DFT results

## RbFeCl3 in P6_3/mmc, No. 194, -2% biaxial strain in the (0001) plane
MACE-MPA-0 (machine-learned potential) results
elastic strain energy: 2.762 meV per atom
average in-plane stress (tensile positive): -0.888 GPa

## mercury sulfide (HgS) in P6_3mc, No. 186, +2% uniaxial strain along [11-20]
PBEsol results
elastic strain energy: 1.421 meV per atom
σ (uniaxial, tension positive): 0.939 GPa

## AgSbCl4 in C2/m, +1% biaxial strain in the (100) plane
vdW-DF-cx results
elastic strain energy: 0.588 meV per atom
average in-plane stress (tensile positive): 0.340 GPa

## CdHgBeTe3 in P3m1, +0.75% uniaxial strain along [1-100]
MACE-MPA-0 (machine-learned potential) results
elastic strain energy: 0.212 meV per atom
σ (uniaxial, tension positive): 0.282 GPa

## MoSe2, sheet, +2.4% uniaxial strain in its plane, at right angles to a shortest lattice vector
SevenNet-0 (machine-learned potential) results
elastic strain energy: 3.620 meV per atom
2D uniaxial stress σ (positive in tension): 1.540 N/m

## cubic perovskite strontium titanate, +3% biaxial strain in the (001) plane
r2SCAN results
elastic strain energy: 23.71 meV per atom
average in-plane stress (tensile positive): 10.26 GPa

## ordered Mg0.5Cd0.25Zn0.25Se in Pm, No. 6, +2% uniaxial strain along [100], other dimensions held
revPBE results
elastic strain energy: 2.797 meV per atom
σ (uniaxial, tension positive): 1.584 GPa

## P2Te3 in Pnma, No. 62, -1% biaxial strain in the (100) plane
PBE+D3(BJ) results
elastic strain energy: 1.682 meV per atom
average in-plane stress (tensile positive): -0.931 GPa

## Na5AuO2S in P4/mmm, -1.6% biaxial strain in the (001) plane
PET-OMAD-S (machine-learned potential) results
elastic strain energy: 2.335 meV per atom
average in-plane stress (tensile positive): -1.242 GPa

## HfGeSiN4 in Cm, +1.2% biaxial strain in the (001) plane
PBE results
elastic strain energy: 3.648 meV per atom
average in-plane stress (tensile positive): 4.285 GPa

## BaPbSn2O6 in Amm2, No. 38, +0.5% biaxial strain in the (001) plane
PET-OMAD-S+D3(BJ) (machine-learned potential) results
elastic strain energy: 0.639 meV per atom
average in-plane stress (tensile positive): 1.479 GPa

## MgScS2I in I-4m2, +1.5% biaxial strain in the (001) plane, other dimensions held
BLYP results
elastic strain energy: 3.285 meV per atom
average in-plane stress (tensile positive): 1.280 GPa

## CdZnSeTe in P3m1, +3% biaxial strain in the (10-10) plane
PBEsol+D3(BJ) results
remark: doubtful: it includes the strain energy of another functional's geometry
elastic strain energy: 36.04 meV per atom

## CrGaF5 in Immm, No. 71, +4.5% biaxial strain in the (010) plane
SevenNet-0 (machine-learned potential) results
elastic strain energy: 37.35 meV per atom
average in-plane stress (tensile positive): 9.143 GPa

## NbOBrI, 2D sheet, +3% biaxial strain in its plane
MACE-MPA-0+D3(BJ) (machine-learned potential) results
elastic strain energy: 17.95 meV per atom
average in-plane stress (tensile positive): 2.540 N/m

## ordered W0.5Mo0.5Te2, 2D sheet, -1.6% biaxial strain in its plane
r2SCAN results
elastic strain energy: 6.622 meV per atom
average in-plane stress (tensile positive): -1.867 N/m

## ordered CuIn0.25Ga0.75O2 in P-3m1, No. 164, +3% biaxial strain in the (0001) plane
PBE results
elastic strain energy: 13.55 meV per atom
average in-plane stress (tensile positive): 5.954 GPa

## Re3S4Cl in P-1, No. 2, -3% biaxial strain in the (001) plane
PET-OMAD-S+D3(BJ) (machine-learned potential) results
elastic strain energy: 18.09 meV per atom
average in-plane stress (tensile positive): -5.697 GPa

## ordered Al0.5Sc0.25In0.25N in P2/m, No. 10, +2.4% uniaxial strain along [001], other dimensions held
PBEsol results
elastic strain energy: 7.942 meV per atom
σ (uniaxial, tension positive): 10.55 GPa

## ordered Si0.5Ge0.5 in P3m1, No. 156, +1.5% uniaxial strain along [0001]
GFN1-xTB (tight binding) results
elastic strain energy: 2.160 meV per atom
σ (uniaxial, tension positive): 1.951 GPa

## 2H-tungsten diselenide, +2% biaxial strain in the (0001) plane
PET-OMat-S+D3(BJ) (machine-learned potential) results
elastic strain energy: 10.73 meV per atom
average in-plane stress (tensile positive): 4.183 GPa

## Sn2PtS5Se in P3m1, +1% uniaxial strain along [0001]
PBE+D3(BJ) results
elastic strain energy: 0.057 meV per atom
σ (uniaxial, tension positive): 0.260 GPa

## NiAs-type SnCu, -3% uniaxial strain along [0001]
PBEsol results
remark: doubtful
elastic strain energy: 7.633 meV per atom

## ordered In0.75Ga0.25Te0.5Se0.5 in P3m1, No. 156, -1.2% biaxial strain in the (0001) plane
PBE+D3(BJ) results
elastic strain energy: 1.915 meV per atom
average in-plane stress (tensile positive): -0.836 GPa

## Al2AsP in R3m, +1.5% biaxial strain in the (11-20) plane
GFN1-xTB (tight binding) results
elastic strain energy: 3.957 meV per atom
average in-plane stress (tensile positive): 1.934 GPa

## copper cobalt tin sulfide (Cu2CoSnS4) in Fmm2, No. 42, +1% uniaxial strain along [001]
SevenNet-0 (machine-learned potential) results
elastic strain energy: 0.212 meV per atom
σ (uniaxial, tension positive): 0.348 GPa

## Sn2PbSi5 in Cmm2, No. 35, -1% biaxial strain in the (001) plane
GFN1-xTB (tight binding) results
elastic strain energy: 1.668 meV per atom
average in-plane stress (tensile positive): -0.987 GPa

## Mg17La2 in P6_3/mmc, No. 194, -3% biaxial strain in the (11-20) plane, other dimensions held
PET-MAD-S 1.6 (machine-learned potential) results
elastic strain energy: 15.85 meV per atom
average in-plane stress (tensile positive): -3.629 GPa

## sillimanite (Al2SiO5), +1% uniaxial strain along [001]
rigid-ion Morse (force field) results
elastic strain energy: 0.782 meV per atom
σ (uniaxial, tension positive): 2.515 GPa

## ordered In0.5Ga0.25Al0.25Sb in P-4m2, No. 115, +1% uniaxial strain along [001]
PBE+D3(BJ) results
elastic strain energy: 0.424 meV per atom
σ (uniaxial, tension positive): 0.434 GPa

## VNbMo2O10 in P4mm, No. 99, +2.4% shear strain between [001] and [100]
CHGNet 0.3.0 (machine-learned potential) results
remark: doubtful: it relaxed to a cell whose proportions differ from the given one's by over 8%
elastic strain energy: 0.571 meV per atom
shear stress: 0.535 GPa

## phenacite-type germanium nitride, -1.5% biaxial strain in the (0001) plane
r2SCAN results
remark: doubtful: it includes the strain energy of another functional's geometry
elastic strain energy: 13.61 meV per atom